Formula	Space group	Case	Method	Remark	Result
Ga vacancy near the Al2SiO5/GaN(0001) interface	-	3.5 Å inside GaN from interface 1, Al2SiO5/GaN on the (0001) Ga face	HISS	one site in one model; shallow levels aren't counted; the defect moves or rebonds away from this site; includes a wider rearrangement of the stack	thermodynamically stable charge state for EF at the GaN valence band maximum 4 e; stable defect charge state at EF = EC of GaN -3 e
nickel disilicide	Fm-3m	palladium-on-nickel substitution (PdNi), element-rich limits at μi = μi(pure element) or where a vacancy formation energy reaches zero, other compounds neglected	optB86b-vdW on r2SCAN geometries	not checked against measurements	solution energy of Pd under Ni-rich conditions, relative to bulk Pd 0.71 eV; solution energy of Pd under Si-rich conditions, relative to bulk Pd -0.28 eV
non-crystalline In–Ga–Zn oxide with [In]:[Ga]:[Zn] = 2:1:2	-	Zn atom (neighbours O at 1.88, 1.92, 2.00 and 2.06 Å; nearest metal Zn at 3.00 Å; 3.07 Å from the defect) at interstitial H (charge +1; as a hydroxyl; nearest metals Zn at 2.3 Å, Ga at 2.5 Å, Zn at 2.5 Å, In at 2.7 Å and Ga at 2.9 Å)	HSE06 ΔSCF on r2SCAN geometries	not checked against measurements; a learned potential made the glass; without the cell's charged background, about 0.2 eV higher per unit of positive charge	core-electron binding energy shift ΔCEBE of Zn 2p from the Zn mean in the defect-free film -0.13 eV
CdF2 surface with (111) orientation	-	reaction Cd(acac)* + F* + Sn(acac)2(g) → Cd(acac)2* + SnF(acac)(g) at a top Cd atom (originally bonded to 7 F), cell area 1.50 nm²	rev-vdW-DF2//r2SCAN+rVV10	not checked against measurements	ΔE_rxn for the ligand-uptake step -0.05 eV
non-crystalline Ga2O3	-	O atom (bonded to 3 Ga; 3.08 Å from the defect) (the lower in coupling of 2 such) at interstitial H (charge -1; as a hydroxyl; nearest metals Ga at 2.4 Å, Ga at 2.6 Å, Ga at 2.6 Å, Ga at 2.7 Å and Ga at 2.8 Å)	r2SCAN meta-GGA	such values missed their lab check; a learned potential made the glass; metals trap two of the electrons; includes a lasting rearrangement of the glass	oxygen-17 quadrupolar coupling C_Q 4.09 MHz; ηQ 0.35
the reaction Ir(EtCp)(cod)* → Ir(cyclo[C(CHCH3)CHCHCHCH])(cod)* + H* on Ir(211) precovered with 5.5 H per nm²	-	1.82 nm² cell, cod: 1,5-cyclooctadiene	harmonic transition-state theory on RPBE//rev-vdW-DF2	any barrier to entering the layer is left out; may be too fast, as any rise to the separated fragments isn't counted	log10 γ (reaction probability per gas-phase collision with the surface, no blocking by the layer, 300 °C) -21.0
disilicon dinitride oxide	Cmc21	scandium-on-silicon substitution (ScSi), charge +1, spin 1, about C1 symmetry, nucleus: Si with 1 O at 1.61 Å and 3 N at 1.71 to 1.75 Å, 1.75 Å from the atom with the most spin	r2SCAN on HSE06 geometries	-	integrated spin magnetization in the atom's Voronoi volume -0.008 electrons
a-InGaZnO4 with OH coverage of 6.9 nm⁻²	-	surface O atom (bonded to Ga, and to Ta of the adsorbate; 0.6 Å above the adsorbate-free surface's top heavy atom) beside the adsorbed product of the step O-H* + O-Ta(NtBu)(NEt2)2* → (O)2Ta(NtBu)(NEt2)* + HNEt2 (earlier: Ta(NtBu)(NEt2)3 binds at O-H and loses NEt2 as HNEt2), 0.86 nm⁻² coverage	PBEsol ΔSCF on r2SCAN+rVV10 geometries	its lab check passed, but had no case like this; one small patch, and a learned potential made the glass; the surface is metastable, as it has a lower form; the product may have lower forms	EB(O 1s) (adsorbate-free surface E_vac = 0, calibrated to one experimental line) 534.76 eV; O 1s binding energy shift relative to the substrate peak 0.12 eV